AlN in F-43m, in tension along [111], other stresses relaxed; DFT (r2SCAN); shortest Al–N bond length at peak stress among bonds present in the unstrained crystal 1.9 Å; maximum Al–N bond length at peak stress (bonds as defined in the unstrained crystal) 2.21 Å